PBEsol gives InAl4NAs4 in R3m a formation enthalpy of -0.30 eV per atom. PBEsol predicts that RuPtCu2Al2 in Fmm2 has a formation enthalpy of -0.10 eV per atom. MACE-MPA-0 (machine-learned potential) gives Hf2V3Co in R-3m a formation enthalpy of -0.16 eV per atom. PET-OMAD-S (machine-learned potential) predicts that KLiTlP in R3m has a formation enthalpy of -0.36 eV per atom. Measurements on CuAl (η2, C2/m) find a formation enthalpy of -39.9 kJ/mol, or -0.207 eV/atom. r2SCAN predicts that CuAl in Cmcm has a formation enthalpy of -0.18 eV per atom. mBEEF gives Mn2Rh5Cu in I4/mmm (remark: not the ground state; doubtful: it includes the strain energy of another functional's geometry) a formation enthalpy of -0.16 eV per atom. r2SCAN predicts that CoNi4Au3 in Cmmm has a formation enthalpy of 0.13 eV per atom. SCAN+rVV10 gives GeSi3 in P-4m2 a formation enthalpy of 0.01 eV per atom. PBEsol predicts that V3Ru2 in P4/mmm has a formation enthalpy of -0.26 eV per atom. PBEsol gives Hf2Co in I4/mcm a formation enthalpy of -0.31 eV per atom. PBEsol predicts that Ti3Pt4 in I4/mmm has a formation enthalpy of -0.82 eV per atom. SOGGA gives GeTi4S7Se3 in P3m1 (remark: doubtful: it includes the strain energy of another functional's geometry) a formation enthalpy of -1.06 eV per atom. PBEsol predicts that La3Cu2Ga2 in C2/m has a formation enthalpy of -0.37 eV per atom. PET-OMat-S (machine-learned potential) gives Ca4Se3 in R-3m a formation enthalpy of -1.68 eV per atom. r2SCAN+rVV10 predicts that VSnTeS2Se in Cm has a formation enthalpy of -0.57 eV per atom. PET-MAD-S 1.6 (machine-learned potential) predicts that WSi4C5 in P3m1 has a formation enthalpy of -0.11 eV per atom.